O_i near the a-La2O3/a-SiO2 interface (in amorphous La2O3, 4.4 Å from interface 1, coordinated by 2 La and 1 Si in charge state +2 and by 2 La and 1 Si in charge state -2) was studied in DFT-r2SCAN (remark: one site in one model; a metastable level in HSE06; includes a wider rearrangement of the stack; the defect moves or rebonds away from this site; not converged with the cell's size; its depth differs with its charge; the same calculation in HSE06 missed its lab check), where its +2/+1 trap level above the valence band edge of amorphous La2O3 equals 0.97 eV and its +1/0 trap level above the valence band edge of amorphous La2O3 equals 0.13 eV.
Within TASK, V_O defect in the interface region of a-La2O3 on a-HfO2 (a-La2O3 side, 5.7 Å from interface 1, site with 4 La nearest neighbors) (remark: one site in one model; the glass itself may hold the carrier; the defect moves or rebonds away from this site; not converged with the cell's size; a lower structure may be missing; the same calculation in HSE06 missed its lab check) is found to have a +2/-1 trap level above the valence band edge of amorphous La2O3 of 3.87 eV.